Calculated properties

product complex of the gas-phase protolysis W((CH3)3CN)2(N(CH3)2)2 + CH3OH → W((CH3)3CN)2(N(CH3)2)(CH3O) + HN(CH3)2, calculated as a singlet by ωB97X-D3(BJ) -> entropy relative to the separated reactants at 298 K and 1 bar -187.3 J/(mol K), Σq_Hirshfeld (atoms of reactant 1) 0.09 e
the reactant complex of the gas-phase ligand exchange GaF3 + GeH4 → GaHF2 + GeH3F, singlet by ωB97X-D3(BJ) -> entropy relative to the separated reactants at 298 K and 1 bar -108.2 J/(mol K), length of the additional Ga-Ge bond between the two reactants 3.01 angstrom, Mayer bond order of the additional Ga–Ge bond between the two reactants 0.16, Σq_Hirshfeld (atoms of reactant 1) -0.24 e
product complex of the gas-phase abstraction Sc(N(CH3)2)3 + NH2 → Sc(CH3NCH2)(N(CH3)2)2 + NH3, multiplicity = 2 by ωB97X-D3(BJ) -> entropy relative to the separated reactants at 298 K and 1 bar -120.5 J/(mol K), length of the additional Sc-N bond between the two reactants 2.34 angstrom, Mayer bond order of the additional Sc–N bond between the two reactants 0.34, Σq_Hirshfeld (atoms of reactant 1) -0.10 e, net spin population (α − β) on the first reactant moiety 0.98
intermediate formed when MoH(O)2Br undergoes gas-phase ligand exchange with BH3 to yield MoH2(O)2 and BH2Br, total spin 0, having both the existing and the new bonds by ωB97X-D3(BJ) -> entropy relative to the separated reactants at 298 K and 1 bar -153.3 J/(mol K), length of the additional Mo-B bond between the two reactants 2.36 angstrom, Mayer bond order of the additional Mo–B bond between the two reactants 0.34, length of the additional Mo-H bond between the two reactants 2.17 angstrom, Mayer bond order of the additional Mo–H bond between the two reactants 0.15, Σq_Hirshfeld (atoms of reactant 1) 0.13 e
pre-reactive complex for gas-phase ligand exchange between AlH(CH3)2 and TiCl4 to form AlH(CH3)Cl and Ti(CH3)Cl3, calculated as a singlet by ωB97X-D3(BJ) -> entropy relative to the separated reactants at 298 K and 1 bar -159.8 J/(mol K), length of the additional Al-Ti bond between the two reactants 3.02 angstrom, Mayer bond order of the additional Al–Ti bond between the two reactants 0.21, length of the additional H-Ti bond between the two reactants 1.83 angstrom, Mayer bond order of the additional H–Ti bond between the two reactants 0.52, Σq_Hirshfeld (atoms of reactant 1) 0.00 e
the reactant complex of the gas-phase protolysis RuCl4 + CH3CH(CH3)OH → Ru(CH3CH(CH3)O)Cl3 + HCl, singlet by ωB97X-D3(BJ) (remark: a ground state's spin is unsure) -> entropy relative to the separated reactants at 298 K and 1 bar -166.2 J/(mol K)
pre-reactive complex for gas-phase ligand exchange between WH2Cl4 and AlH3 to form WH3Cl3 and AlH2Cl, calculated as a singlet by ωB97X-D3(BJ) -> entropy relative to the separated reactants at 298 K and 1 bar -156.2 J/(mol K), length of the additional W-Al bond between the two reactants 2.76 angstrom, Mayer bond order of the additional W–Al bond between the two reactants 0.44, length of the additional H-Al bond between the two reactants 1.76 angstrom, Mayer bond order of the additional H–Al bond between the two reactants 0.31, Σq_Hirshfeld (atoms of reactant 1) -0.09 e
prereactive complex in the gas-phase abstraction reaction of Cl atoms with Ga(C2H5)3 forming Ga(CH3CH)(C2H5)2 and HCl, multiplicity = 2 by ωB97X-D3(BJ) -> entropy relative to the separated reactants at 298 K and 1 bar -104.3 J/(mol K), length of the additional Ga-Cl bond between the two reactants 2.20 angstrom, Mayer bond order of the additional Ga–Cl bond between the two reactants 0.98, Σq_Hirshfeld (atoms of reactant 1) 0.29 e, net spin population (α − β) on the first reactant moiety 0.97
reactant complex of the gas-phase abstraction W((CH3)3CN)2(N(CH3)2)2 + OH → W((CH3)3CN)2(CH3NCH2)(N(CH3)2) + H2O, multiplicity = 2 by ωB97X-D3(BJ) -> entropy relative to the separated reactants at 298 K and 1 bar -144.5 J/(mol K), length of the additional W-O bond between the two reactants 2.02 angstrom, Mayer bond order of the additional W–O bond between the two reactants 0.92, Σq_Hirshfeld (atoms of reactant 1) 0.26 e, net spin population (α − β) on the first reactant moiety 0.98
intermediate of the gas-phase ligand exchange AlF3 + Al(N(CH3)2)3 → Al(N(CH3)2)F2 + Al(N(CH3)2)2F, total spin 0, having both the existing and the new bonds by ωB97X-D3(BJ) -> entropy relative to the separated reactants at 298 K and 1 bar -169.1 J/(mol K), Σq_Hirshfeld (atoms of reactant 1) -0.16 e
intermediate formed when RuF5 undergoes gas-phase ligand exchange with Al(CH3)2Cl to yield RuClF4 and Al(CH3)2F, quartet, with both the old and the new bonds by ωB97X-D3(BJ) -> entropy relative to the separated reactants at 298 K and 1 bar -161.1 J/(mol K), length of the additional F-Al bond between the two reactants 1.77 angstrom, Mayer bond order of the additional F–Al bond between the two reactants 0.69, Σq_Hirshfeld (atoms of reactant 1) -0.38 e, net spin population (α − β) on the first reactant moiety 2.00
an intermediate of the gas-phase insertion B(CH3)3 + GeH2 → CH3B(CH3)GeH2CH3, singlet, with both the old and the new bonds by ωB97X-D3(BJ) -> entropy relative to the separated reactants at 298 K and 1 bar -168.8 J/(mol K), length of the additional B-H bond between the two reactants 1.37 angstrom, Mayer bond order of the additional B–H bond between the two reactants 0.43, Σq_Hirshfeld (atoms of reactant 1) -0.10 e
the reactant complex of the gas-phase protolysis AlH(CH3)(NH2) + NH3 → AlH(NH2)2 + CH4, singlet by ωB97X-D3(BJ) -> entropy relative to the separated reactants at 298 K and 1 bar -128.9 J/(mol K), Σq_Hirshfeld (atoms of reactant 1) -0.30 e
exit-channel complex of the gas-phase Ti(CH3)Cl3 + Zn(C2H5)2 → Ti(C2H5)(CH3)Cl2 + Zn(C2H5)Cl ligand exchange, calculated as a singlet by ωB97X-D3(BJ) -> entropy relative to the separated reactants at 298 K and 1 bar -161.6 J/(mol K), length of the additional Cl-Zn bond between the two reactants 2.30 angstrom, Mayer bond order of the additional Cl–Zn bond between the two reactants 0.54, Σq_Hirshfeld (atoms of reactant 1) -0.20 e
pre-reactive complex for gas-phase ligand exchange between ZrH2Cl2 and AlH3 to form ZrH3Cl and AlH2Cl, calculated as a singlet by ωB97X-D3(BJ) -> entropy relative to the separated reactants at 298 K and 1 bar -150.6 J/(mol K), length of the additional Zr-Al bond between the two reactants 2.63 angstrom, Mayer bond order of the additional Zr–Al bond between the two reactants 0.57, length of the additional Zr-H bond between the two reactants 2.13 angstrom, Mayer bond order of the additional Zr–H bond between the two reactants 0.30, length of the additional H-Al bond between the two reactants 1.65 angstrom
pre-reactive complex for gas-phase ligand exchange between Ta(CH3)F4 and Al(CH3)3 to form Ta(CH3)2F3 and Al(CH3)2F, calculated as a singlet by ωB97X-D3(BJ) -> entropy relative to the separated reactants at 298 K and 1 bar -162.9 J/(mol K), Σq_Hirshfeld (atoms of reactant 1) 0.24 e
an intermediate of the gas-phase reaction RuCp2 + Si(OCH3)(OSiH3)3 → Ru(CH3O)Cp + Si(OSiH3)3(cyclo[CHCHCHCHCH]), singlet, with both the old and the new bonds; second reactant: a molecular model of a methoxy group; surface modeled: silica by ωB97X-D3(BJ) -> entropy relative to the separated reactants at 298 K and 1 bar -241.5 J/(mol K), Σq_Hirshfeld (atoms of reactant 1) 0.42 e
reactant complex of the gas-phase protolysis Ta((CH3)3CN)(N(CH3)2)3 + N2H4 → Ta((CH3)3CN)(N(CH3)2)2(NH2NH) + HN(CH3)2, calculated as a singlet by ωB97X-D3(BJ) -> entropy relative to the separated reactants at 298 K and 1 bar -166.5 J/(mol K), Σq_Hirshfeld (atoms of reactant 1) -0.18 e
product complex for the gas-phase abstraction reaction Hf(CH3O)4 + O → Hf(CH3O)3(HCHO) + OH, S = 1 by ωB97X-D3(BJ) -> entropy relative to the separated reactants at 298 K and 1 bar -94.2 J/(mol K), length of the additional Hf-O bond between the two reactants 1.96 angstrom, Mayer bond order of the additional Hf–O bond between the two reactants 1.01, Σq_Hirshfeld (atoms of reactant 1) 0.41 e, net spin population (α − β) on the first reactant moiety 2.00
exit-channel complex of the gas-phase NbH2F3 + SiH4 → NbH3F2 + SiH3F ligand exchange, calculated as a singlet by ωB97X-D3(BJ) -> entropy relative to the separated reactants at 298 K and 1 bar -123.1 J/(mol K), Σq_Hirshfeld (atoms of reactant 1) -0.13 e
prereaction complex for gas-phase formation of CoH(CH3O)Cl2 from CoCl2 and CH3OH by oxidative addition (OA), spin quartet by ωB97X-D3(BJ) -> entropy relative to the separated reactants at 298 K and 1 bar -120.3 J/(mol K), Σq_Hirshfeld (atoms of reactant 1) -0.23 e, net spin population (α − β) on the first reactant moiety 2.94
product complex of the gas-phase ligand exchange Ru(CH2CHCH2)2(cod) + Si2H6 → RuH(CH2CHCH2)(cod) + CH2CHCH2SiH2SiH3, singlet; cod: 1,5-cyclooctadiene by ωB97X-D3(BJ) -> entropy relative to the separated reactants at 298 K and 1 bar -137.4 J/(mol K), length of the additional Ru-Si bond between the two reactants 2.40 angstrom, Mayer bond order of the additional Ru–Si bond between the two reactants 0.66, length of the additional Ru-H bond between the two reactants 1.62 angstrom, Mayer bond order of the additional Ru–H bond between the two reactants 0.54, Σq_Hirshfeld (atoms of reactant 1) 0.10 e
product complex of the gas-phase abstraction Ir(Me-amd)(CO)2 + OH → Ir(CH3NC(CH3)NCH2)(CO)2 + H2O, doublet; Me-amd: N,N'-dimethylacetamidinate by ωB97X-D3(BJ) -> entropy relative to the separated reactants at 298 K and 1 bar -115.4 J/(mol K), Σq_Hirshfeld (atoms of reactant 1) 0.16 e, net spin population (α − β) on the first reactant moiety 1.00
reactant complex of the gas-phase abstraction Cu(Me-amd) + Cl → Cu(CH3NC(CH3)NCH2) + HCl, doublet; Me-amd: N,N'-dimethylacetamidinate by ωB97X-D3(BJ) -> entropy relative to the separated reactants at 298 K and 1 bar -113.5 J/(mol K), length of the additional Cu-Cl bond between the two reactants 2.12 angstrom, Mayer bond order of the additional Cu–Cl bond between the two reactants 1.02, Σq_Hirshfeld (atoms of reactant 1) 0.43 e, net spin population (α − β) on the first reactant moiety 0.92
post-reaction complex of the gas-phase ligand exchange IrF6 + Al(N(CH3)2)3 → Ir(N(CH3)2)F5 + Al(N(CH3)2)2F, spin quartet by ωB97X-D3(BJ) (remark: spin-contaminated) -> entropy relative to the separated reactants at 298 K and 1 bar -120.6 J/(mol K), F-Al distance (shortest additional bond between the two reactants) 1.85 Å, F-Al Mayer bond order (shortest additional bond between the two reactants) 0.64, F-Al distance (longest additional bond between the two reactants) 1.87 Å, F-Al Mayer bond order (longest additional bond between the two reactants) 0.63, Σq_Hirshfeld (atoms of reactant 1) -1.16 e
the reactant complex of the gas-phase ligand exchange TaI5 + Al(N(CH3)2)3 → Ta(N(CH3)2)I4 + Al(N(CH3)2)2I, singlet by ωB97X-D3(BJ) -> entropy relative to the separated reactants at 298 K and 1 bar -174.7 J/(mol K), Σq_Hirshfeld (atoms of reactant 1) 0.20 e
reactant complex of the gas-phase oxidative addition Rh(C2H4)(acac) + CH3OH → RhH(C2H4)(CH3O)(acac), singlet; acac: acetylacetonate by ωB97X-D3(BJ) -> entropy relative to the separated reactants at 298 K and 1 bar -163.2 J/(mol K), Σq_Hirshfeld (atoms of reactant 1) -0.19 e
pre-reactive complex for gas-phase ligand exchange between IrCl(CO)3 and Al(C2H5)3 to form Ir(C2H5)(CO)3 and Al(C2H5)2Cl, calculated as a singlet by ωB97X-D3(BJ) -> entropy relative to the separated reactants at 298 K and 1 bar -185.6 J/(mol K), Σq_Hirshfeld (atoms of reactant 1) 0.34 e
the reactant complex of the gas-phase oxygen transfer NbHCp2 + N2O → NbH(O)Cp2 + N2, triplet by ωB97X-D3(BJ) -> entropy relative to the separated reactants at 298 K and 1 bar -146.5 J/(mol K), Σq_Hirshfeld (atoms of reactant 1) 0.41 e, net spin population (α − β) on the first reactant moiety 1.00
prereaction complex for gas-phase formation of Ta(CH3)Cl4 and CH4 from Ta(CH3)2Cl3 and HCl by protonolysis, calculated as a singlet by ωB97X-D3(BJ) -> entropy relative to the separated reactants at 298 K and 1 bar -114.9 J/(mol K), Σq_Hirshfeld (atoms of reactant 1) 0.02 e
product complex of the gas-phase protolysis Cu(dmap)2 + HCOOH → Cu(HCOO)(dmap) + Hdmap, doublet; Hdmap: 1-dimethylamino-2-propanol, dmap: 1-dimethylamino-2-propoxide by ωB97X-D3(BJ) -> entropy relative to the separated reactants at 298 K and 1 bar -180.9 J/(mol K), Σq_Hirshfeld (atoms of reactant 1) 0.32 e, net spin population (α − β) on the first reactant moiety 0.95
pre-reactive complex for gas-phase ligand exchange between Rh(CH2CHCH2)(CO)2 and Ga(CH3)3 to form Rh(CH3)(CO)2 and Ga(CH2CHCH2)(CH3)2, calculated as a singlet by ωB97X-D3(BJ) -> entropy relative to the separated reactants at 298 K and 1 bar -185.6 J/(mol K), length of the additional Rh-Ga bond between the two reactants 2.73 angstrom, Mayer bond order of the additional Rh–Ga bond between the two reactants 0.17, Σq_Hirshfeld (atoms of reactant 1) 0.25 e